Calculated properties

With DFT-r2SCAN, we obtain for the pair of off-center substitutional O atoms on Ir sites in Ir (iridium) (space group Fm-3m, no. 225) (108-site supercell, 2.41 Å apart, on lattice sites 2.72 Å apart, sharing no host neighbours, one O beside 2 Ir, one O beside 3 Ir) a distance of oxygen from its nominal lattice position (lowest of 2 distinct values) of 1.21 Å and an off-center displacement of O (higher of 2 different values) of 1.45 Å.